Within r2SCAN meta-GGA, a (10-11) slab of CaSn6Sr in R-3m (11.5 Å thin film) is found to have a work function of 3.4 eV.

Within HSE06 hybrid DFT, the (101) surface of RhCo4Al5 in P4/mmm (11.2 Å film) (remark: doubtful) is found to have a work function of 4.1 eV.